First-principles data

compound & functional & r(N–H) within the adsorbate [Å] \\
\hline
CH2CCHNH on the Al/Cu-terminated (101) facet of the θ phase of CuAl2 & rev-vdW-DF2 & 1.02 \\